Computed values

formula  case  theory  remark  result
isolated neutral C–Pb atom pair  energies in the center-of-mass system, classical scattering by the repulsive branch of the lowest state identified  scalar-relativistic MP2  not checked against measurements  MTCS at 100 eV 2.98 Å²; MTCS at 300 eV 1.76 Å²; MTCS at 1000 eV 0.884 Å²; MTCS at 3000 eV 0.409 Å²
isolated neutral Rh–Lu atom pair  energies in the center-of-mass system, classical scattering by the repulsive branch of the lowest state identified  scalar-relativistic r²SCAN  not checked against measurements  MTCS at 100 eV 4.63 Å²; MTCS at 300 eV 3.15 Å²; MTCS at 1000 eV 1.89 Å²; MTCS at 3000 eV 1.07 Å²
isolated neutral Lu–Os atom pair  energies in the center-of-mass system, classical scattering by the repulsive branch of the lowest state identified  scalar-relativistic PBE0  not checked against measurements  MTCS at 100 eV 4.93 Å²; MTCS at 300 eV 3.40 Å²; MTCS at 1000 eV 2.10 Å²; MTCS at 3000 eV 1.25 Å²
an isolated pair of neutral Ir and Hg atoms  lowest electronic state found, classical scattering by the repulsive part of the potential, by centre-of-mass energy  scalar-relativistic CCSD(T)  not checked against measurements; less sure, as one determinant describes the pair poorly  MTCS at 100 eV 5.90 Å²; MTCS at 300 eV 3.90 Å²
an isolated pair of neutral Sc and Tl atoms  lowest electronic state found, classical scattering by the repulsive part of the potential, by centre-of-mass energy  scalar-relativistic CCSD(T)  not checked against measurements; less sure, as one determinant describes the pair poorly  MTCS at 100 eV 4.90 Å²
isolated neutral Al–Br atom pair  energies in the center-of-mass system, classical scattering by the repulsive branch of the lowest state identified  scalar-relativistic MP2  not checked against measurements  MTCS at 100 eV 3.50 Å²; MTCS at 300 eV 1.96 Å²; MTCS at 1000 eV 0.977 Å²; MTCS at 3000 eV 0.446 Å²
isolated neutral Cl–Tc atom pair  energies in the center-of-mass system, classical scattering by the repulsive branch of the lowest state identified  scalar-relativistic CCSD(T)  not checked against measurements  MTCS at 100 eV 3.83 Å²; MTCS at 300 eV 2.38 Å²; MTCS at 1000 eV 1.23 Å²; MTCS at 3000 eV 0.595 Å²
isolated neutral Ta–Bi atom pair  energies in the center-of-mass system, classical scattering by the repulsive branch of the lowest state identified  scalar-relativistic LDA  not checked against measurements  MTCS at 100 eV 5.98 Å²; MTCS at 300 eV 3.92 Å²; MTCS at 1000 eV 2.30 Å²; MTCS at 3000 eV 1.34 Å²
isolated neutral Te–Hg atom pair  energies in the center-of-mass system, classical scattering by the repulsive branch of the lowest state identified  scalar-relativistic Hartree-Fock  not checked against measurements  MTCS at 100 eV 5.92 Å²; MTCS at 300 eV 3.94 Å²; MTCS at 1000 eV 2.30 Å²; MTCS at 3000 eV 1.29 Å²
an isolated pair of neutral Si and Zr atoms  lowest electronic state found, classical scattering by the repulsive part of the potential, by centre-of-mass energy  scalar-relativistic Hartree-Fock  not checked against measurements  MTCS at 100 eV 3.94 Å²; MTCS at 300 eV 2.30 Å²; MTCS at 1000 eV 1.09 Å²; MTCS at 3000 eV 0.514 Å²
an isolated pair of neutral Cl and Ir atoms  lowest electronic state found, classical scattering by the repulsive part of the potential, by centre-of-mass energy  scalar-relativistic LDA  not checked against measurements  MTCS at 100 eV 3.95 Å²; MTCS at 300 eV 2.56 Å²; MTCS at 1000 eV 1.40 Å²; MTCS at 3000 eV 0.725 Å²
isolated neutral Cr–Nb atom pair  energies in the center-of-mass system, classical scattering by the repulsive branch of the lowest state identified  scalar-relativistic PBE0  not checked against measurements  MTCS at 100 eV 3.51 Å²; MTCS at 300 eV 2.32 Å²; MTCS at 1000 eV 1.33 Å²; MTCS at 3000 eV 0.682 Å²
isolated neutral Cl–Sr atom pair  energies in the center-of-mass system, classical scattering by the repulsive branch of the lowest state identified  scalar-relativistic r²SCAN  not checked against measurements  MTCS at 100 eV 4.25 Å²; MTCS at 300 eV 2.47 Å²; MTCS at 1000 eV 1.18 Å²; MTCS at 3000 eV 0.561 Å²
isolated neutral Ca–Ni atom pair  energies in the center-of-mass system, classical scattering by the repulsive branch of the lowest state identified  scalar-relativistic CCSD(T)  not checked against measurements  MTCS at 100 eV 3.02 Å²; MTCS at 300 eV 1.83 Å²; MTCS at 1000 eV 0.998 Å²; MTCS at 3000 eV 0.495 Å²
isolated neutral Fe–Br atom pair  energies in the center-of-mass system, classical scattering by the repulsive branch of the lowest state identified  scalar-relativistic CCSD(T)  not checked against measurements; less sure, as one determinant describes the pair poorly  MTCS at 100 eV 3.76 Å²; MTCS at 300 eV 2.36 Å²; MTCS at 1000 eV 1.27 Å²
isolated neutral Mg–Re atom pair  energies in the center-of-mass system, classical scattering by the repulsive branch of the lowest state identified  scalar-relativistic PBE0  not checked against measurements  MTCS at 100 eV 3.82 Å²; MTCS at 300 eV 2.28 Å²; MTCS at 1000 eV 1.16 Å²; MTCS at 3000 eV 0.585 Å²